DFT results

monoclinic IGZO (P2/m), defect pair of Ga on the Zn site and N replacing O (Ga_Zn–N_O), Ga and Zn ordered in rows, charge 0, on the O site with 2 Ga at 1.89 to 1.90 Å and 2 Zn at 1.99 to 2.34 Å, atom: O with 1 Ga at 2.00 Å and 3 In at 2.17 to 2.19 Å, 2.0 Å from the defect
functional: r2SCAN ΔSCF
remark: such values missed their lab check
O 1s core-level shift relative to the same site in the perfect crystal: 0.06 eV
O 1s BE shift referenced to the mean over O sites in the pristine host: -0.18 eV
O 1s initial-state CLS vs. the equivalent site in defect-free bulk: 0.06 eV
core-hole screening component of the oxygen 1s XPS chemical shift vs. the same crystallographic site in the defect-free crystal: 0.00 eV

amorphous SiO₂ after drying, with 1.4 free OH/nm² and exposed, strained Si centers, O atom (bonded to C and Hf, and to Si of the surface; O-C 1.43 Å, O-Hf 2.09 Å, O-surface Si 1.85 Å) of intact adsorbed Hf(OMe)4, surface coverage 0.69 nm⁻²
functional: HSE06 ΔSCF on r2SCAN+rVV10 geometries
remark: not checked against measurements; one small patch, and a learned potential made the glass; the surface is metastable, as it has a lower form; at best metastable, as a reacted form is lower
O 1s core-electron binding energy shift (ΔCEBE) relative to O bonded to both C and Hf in gas-phase tetramethoxyhafnium: 2.02 eV

monoclinic HfO2(010) between Pt(111) electrodes, O atom (bonded to 2 Hf at 2.00 to 2.06 Å and 1 Pt at 2.07 Å; 2.0 Å into the monoclinic HfO2(010) from the electrode's outer plane) in a stack
functional: LAK ΔSCF on r2SCAN geometries
remark: atoms' shifts narrowly missed their lab check; one small model of the interface; the shift's zero is unsure by a few tenths of an eV
O 1s binding energy shift relative to the average in monoclinic HfO₂(010) at 3 to 5.5 Å from the metal: -0.45 eV

non-crystalline Al₂O₃ layer over a non-crystalline In₃GaZn₂O₈ underlayer, O atom (bonded to 1 H at 0.98 Å, 1 Zn at 1.95 Å and 1 In at 2.15 Å; bonded to the added H; 1.5 Å into the amorphous In3GaZn2O8 from the interface) at an O vacancy with added 2 H (charge +3; spin moment 1 μB; 1.9 Å into the amorphous In3GaZn2O8 from the interface) in a stack
functional: r2SCAN ΔSCF on HSE06 geometries
remark: atoms' shifts narrowly missed their lab check; one small model of the interface; the mean of any spin-split line; includes a wider rearrangement of the stack; the passivant doesn't stay bonded at the defect
O 1s chemical shift relative to the same atom in the absence of the defect: 2.32 eV